zinc telluride (space group #216), +2% axial strain in the [111] direction
functional: PBE
strain-induced change in total energy: 2.386 meV per atom
tension-positive uniaxial stress: 1.458 GPa

graphite (carbon) (space group #194), +2.4% biaxial (0001) strain at constant perpendicular cell length
functional: LDA
strain-induced change in total energy: 37.81 meV per atom
mean biaxial stress (tension positive): 28.01 GPa

zincblende cadmium(II) telluride, +3% biaxial (001) strain at constant perpendicular cell length
functional: Stillinger-Weber (force field)
strain-induced change in total energy: 11.87 meV per atom
mean biaxial stress (tension positive): 1.748 GPa

delafossite silver indium oxide (space group #166), +0.5% isotropic strain within the (0001) plane
functional: PBE
strain-induced change in total energy: 0.315 meV per atom
mean biaxial stress (tension positive): 0.882 GPa

BN (space group Fmm2), -1.5% biaxial strain in the (010) plane
functional: LDA
strain-induced change in total energy: 14.99 meV per atom
mean biaxial stress (tension positive): -18.30 GPa

stishovite (SiO2) (space group P42/mnm), -1% uniaxial strain along [100]
functional: non-SCC DFTB (tight binding)
strain-induced change in total energy: 0.732 meV per atom
tension-positive uniaxial stress: -3.105 GPa

tetragonal diplatinum silicide, uniaxially strained by +2.25% along [100], zero transverse strain
functional: CHGNet 0.3.0 (machine-learned potential)
remark: doubtful
strain-induced change in total energy: 5.208 meV per atom
tension-positive uniaxial stress: 4.543 GPa

AlBNP (space group P3m1), +0.8% biaxial strain in the (0001) plane
functional: PBEsol
strain-induced change in total energy: 1.883 meV per atom
mean biaxial stress (tension positive): 3.373 GPa

half-Heusler NiSbSc (space group #216), +1.2% axial strain in the [001] direction
functional: LDA
strain-induced change in total energy: 1.592 meV per atom
tension-positive uniaxial stress: 2.359 GPa

T2-Al2C2Mg, +0.8% isotropic strain within the (11-20) plane
functional: PBE+D3(BJ)
strain-induced change in total energy: 1.261 meV per atom
mean biaxial stress (tension positive): 2.431 GPa

fluorite-type platinum dialuminide, +3% isotropic strain within the (110) plane
functional: revPBE
remark: doubtful
strain-induced change in total energy: 13.82 meV per atom

GaBP2 (space group P-4m2), -1.5% biaxial strain in the (001) plane
functional: PET-MAD-S 1.6 (machine-learned potential)
strain-induced change in total energy: 5.089 meV per atom
mean biaxial stress (tension positive): -3.561 GPa

O3-NaO2Rh, +2% isotropic strain within the (0001) plane
functional: PBE
strain-induced change in total energy: 7.517 meV per atom
mean biaxial stress (tension positive): 5.557 GPa

L12 Ag3Mg, -2.4% biaxial (001) strain at constant perpendicular cell length
functional: EAM (force field)
strain-induced change in total energy: 12.55 meV per atom
mean biaxial stress (tension positive): -5.009 GPa

AlGaN2 (space group #123), +0.75% axial strain in the [110] direction
functional: revPBE+D3(BJ)
strain-induced change in total energy: 0.500 meV per atom
tension-positive uniaxial stress: 2.385 GPa

ζ′-Au5Sn, +0.8% axial strain in the [0001] direction
functional: PBEsol
remark: doubtful
strain-induced change in total energy: 0.386 meV per atom